Formula  System  Theory  Remark  Result
transfer of one C atom from CCHC* to the Si/Ti-terminated C54-TiSi₂(131) surface (axes a < b < c) to give CHC* and C*  -  rev-vdW-DF2  the barrier may be too low, as DFT didn't follow the whole path  dTS(C–C) of the breaking bond 2.12 Å; ν‡ (magnitude of the imaginary frequency, fixed slab) 296 cm⁻¹; net atomic Bader charges summed over the adsorbate in the transition state -3.59 e; zero-point vibrational energy correction to the forward reaction barrier -0.09 eV
amorphous form of InGaZnO₄  Zn atom (neighbours O at 1.95, 1.96 and 2.01 Å; H at 1.64 Å; nearest metal Ga at 2.83 Å; 1.64 Å from the defect) at interstitial H (charge -1; as H on metal; nearest metals Zn at 1.7 Å, Ga at 1.7 Å, Ga at 3.1 Å, In at 3.4 Å and In at 3.4 Å)  r2SCAN ΔSCF  not checked against measurements; a learned potential made the glass; usually not the lowest form at this charge; includes a lasting rearrangement of the glass; without the cell's charged background, about 0.2 eV higher per unit of positive charge  EB(Zn 2p) − ⟨EB(Zn 2p, defect-free film)⟩ 0.16 eV
Al + Ca system (two neutral atoms in free space)  lowest electronic state found, head-on collision, by centre-of-mass energy  scalar-relativistic PBE0  not checked against measurements  minimum approach distance at an energy of 1000 eV 0.4255 Å; minimum approach distance at an energy of 3000 eV 0.264 Å
OH-terminated MgO(111) with a bridging OH density of 13.1 nm⁻²  Cl atom (bonded to Si; one of 2 alike) of intact adsorbed SiCl4, coverage 1.09 per nm²  HSE06 ΔSCF on r2SCAN+rVV10 geometries  its lab check passed, but had no case like this; a bond of the surface opens  Cl 2p3/2 binding energy (referenced to the vacuum level of the adsorbate-free surface, calibrated to one measured line) 202.24 eV